PET-OMat-S (machine-learned potential) gives kesterite-type SnZnCu2S4 (ε_biax = +1.6% in the (001) plane) a strain energy per atom of 2.421 meV atom⁻¹ and a mean in-plane stress σ∥ (positive = tensile) of 1.172 GPa.
DFT (PBEsol) predicts that hexagonal GaInO3 (+1.5% uniaxial deformation along [0001]) has a strain energy per atom of 1.365 meV atom⁻¹ and a uniaxial stress (+ tensile, − compressive) of 2.955 GPa.
MACE-MPA-0 (machine-learned potential) predicts that NbTaO5 (space group Pmn21) (-1% uniaxial deformation along [010]) has a strain energy per atom of 1.019 meV atom⁻¹ and a uniaxial stress (+ tensile, − compressive) of -2.364 GPa.
MACE-MPA-0 (machine-learned potential) predicts that ordered PbS0.25Se0.5Te0.25 (space group Cm) (ε_biax = +1.5% in the (100) plane, all other strains zero) has a strain energy per atom of 3.553 meV atom⁻¹ and a mean in-plane stress σ∥ (positive = tensile) of 1.159 GPa.
DFT (PBE) predicts that Al4Mg3 (space group C2/m) (ε_biax = -1% in the (001) plane) (remark: doubtful: it includes the strain energy of another functional's geometry) has a strain energy per atom of 6.900 meV atom⁻¹.
PW91 gives K2SnCl6 (space group Fm-3m) (+2.4% uniaxial strain along [110]) a strain energy per atom of 0.534 meV atom⁻¹ and a uniaxial stress (+ tensile, − compressive) of 0.301 GPa.
DFT (PBEsol) predicts that ordered SrHf0.5Ti0.5O3 (space group Pmm2) (ε_biax = +1.5% in the (100) plane) has a strain energy per atom of 4.980 meV atom⁻¹ and a mean in-plane stress σ∥ (positive = tensile) of 4.149 GPa.
DFT (PBEsol) predicts that Cd3Hg3SeTe5 (space group Cm) (-1% uniaxial strain along [100]) has a strain energy per atom of 0.400 meV atom⁻¹ and a uniaxial stress (+ tensile, − compressive) of -0.359 GPa.
CHGNet 0.3.0+D3(BJ) (machine-learned potential) predicts that ordered MoTe0.5S1.5 (space group Cm) (+2% uniaxial deformation along [001]) has a strain energy per atom of 2.506 meV atom⁻¹ and a uniaxial stress (+ tensile, − compressive) of 2.128 GPa.
DFT (PBE) predicts that Ni3CoSi8 (space group Pm-3m) (ε_biax = -1% in the (111) plane) has a strain energy per atom of 2.834 meV atom⁻¹ and a mean in-plane stress σ∥ (positive = tensile) of -3.383 GPa.
PBE+D3(BJ) gives ordered In0.5Ga0.5P0.5As0.5 (space group R3m) (ε_biax = +2.4% in the (0001) plane) a strain energy per atom of 11.10 meV atom⁻¹ and a mean in-plane stress σ∥ (positive = tensile) of 2.825 GPa.
PET-OMat-S+D3(BJ) (machine-learned potential) gives VTiO3 (space group R3c) (ε_biax = -2.4% in the (11-20) plane) a strain energy per atom of 10.03 meV atom⁻¹ and a mean in-plane stress σ∥ (positive = tensile) of -6.461 GPa.